| formula | symmetry | functional | result |
|---|---|---|---|
| In<sub>2</sub>Pd<sub>5</sub>Rh | Pbam, no. 55 | r²SCAN | In 5p electron count per atom (filled states) 1.9; band center ε_5p − E<sub>F</sub> of occupied In states -3.64 eV |
| Fe<sub>2</sub>Ca<sub>9</sub>N<sub>8</sub> | C2/m, no. 12 | r²SCAN | Fe 3d electron count per atom (filled states) 6.2; occupied Fe 3d band center relative to the valence band maximum -3.96 eV; N 2p electron count per atom (filled states) 4.6; occupied N 2p band center relative to the valence band maximum -3.08 eV |
| C10H11FeN4O3S | P-1 | r2SCAN+rVV10 | N 2p electron count per atom (filled states) 3.3; occupied N 2p band center relative to the valence band maximum -5.95 eV; H 1s electron count per atom (filled states) 0.6; occupied H 1s band center relative to the valence band maximum -5.70 eV; S 3p electron count per atom (filled states) 4.4; occupied S 3p band center relative to the valence band maximum -2.27 eV |
| In<sub>3</sub>TiZr<sub>2</sub> | Cmmm, no. 65 | r²SCAN | In 5p electron count per atom (filled states) 2.3; band center ε_5p − E<sub>F</sub> of occupied In states -2.94 eV |